With PBEsol, we obtain for CaInAlCl₂F₄ (No. 5) a bulk elastic modulus of 23 GPa.
Calculations on strontium beryllium phosphide (Sr₂BeP₂) (No. 36) with PET-OMat-S (machine-learned potential) (remark: without LO-TO splitting) yield a highest optical phonon frequency at Γ of 555 cm⁻¹.